r2SCAN meta-GGA predicts that Tl2Sr2U3O12 (space group R-3m) has a formation energy from the elements of -3.00 eV per atom.
HSE06+D3 gives NaLiCO3 (space group P63/m) a magnetic moment of 0.00 Bohr magnetons per atom.
anisotropic Eliashberg theory in r²SCAN gives Rh2BiAs (space group Pmn21) an anisotropic Eliashberg T$_{c}$ (r2SCAN) of 1.5 K.
DFT (PBE) gives GaZr$_{3}$ (space group Pnma) a magnetic moment of 0.00 Bohr magnetons per atom.
r2SCAN meta-GGA predicts that CdPtSi (space group Pnma) has a magnetic moment of 0.00 Bohr magnetons per atom.
HSE06+D3 predicts that Cd$_{5}$Cl$_{10}$S$_{4}$Zr$_{2}$ (space group P2) has a volume per atom of 25.9 Å³ per atom.
r2SCAN meta-GGA predicts that La4Al (space group I4/m) has a calculated density of 6.09 g/cm^3, an energy relative to competing phases of 51 meV atom⁻¹, a cohesive energy of 4.02 eV per atom and a DOS at E$_{F}$ of 1.09 per eV per atom.
DFT (PBEsol) predicts that Pd2Al3Ge4 (space group I4/mmm) has a magnetic moment of 0.00 Bohr magnetons per atom.
r2SCAN meta-GGA gives HSiTi$_{2}$ (space group I4/mcm) a plasma energy ħω_p (r2SCAN) of 3.18 eV, a r2SCAN resistivity of a square wire of width 8 nm at room temperature of 19.2 μΩ cm, a resistivity due to phonon scattering at 77 K, calculated with Ziman's formula of 2.95 μΩ cm, a r2SCAN phonon-limited TCR at room temperature of 0.40 % per K, a Drude relaxation time at room temperature (r2SCAN) of 14.5 fs and a r2SCAN electrical resistivity anisotropy ratio (max/min) of 5.77.
r2SCAN meta-GGA gives AlC$_{2}$Ta$_{2}$Zr (space group P6$_{3}$/mmc) a width of the energy window where the principal components of Re ε differ in sign of 0.01 eV, a CIE 1976 a,b chroma of 2, a L* of 75, an a* (redness/greenness) of 1, a color coordinate b* of 2 and a minimum plasma energy over polarizations of 2.25 eV.
r²SCAN+rVV10, calibrated predicts that Cs$_{2}$O$_{7}$Pb$_{2}$Sn$_{2}$ (space group P-3m1) has a tin-119 chemical isomer shift of 0.49 mm/s.
r²SCAN+rVV10 gives Na2(BF4)F (space group P21/c) (no spin) a formation energy from the elements of -3.12 eV per atom.
r2SCAN meta-GGA gives Rb2Cd(CO3)2 (space group R-3m) a volume per atom of 14.3 Å³ per atom.
DFT (PBEsol) gives LuMgPd$_{2}$ (space group Fm-3m) (wavelength: 633, thickness: 10) a CIE 1976 a,b chroma of 24, a planar-surface α$_{s}$ of 28 %, a T$_{vis}$ (daylight, 10 nm thick film) of 50 %, a width of the energy window where the principal components of Re ε differ in sign of 0.00 eV, a difference in %R between polarizations (λ = 633 nm) of 0 points and an average 400–700 nm optical absorption per particle volume for a small spherical nanoparticle in water of 38.4 μm² per μm³.
r²SCAN's bands fitted to HSE06's (with spin-orbit coupling) predicts that CuScTe$_{2}$ (space group P3m1) (temperature: 600, bands: hse06, doping: 20) has a band gap E$_{g}$ used in the calculation (HSE06 including spin–orbit interaction, overlap counted as negative) of 0.56 eV.
r²SCAN+rVV10 predicts that CdO$_{6}$SnTe (space group P312) has a formation energy from the elements of -1.49 eV per atom.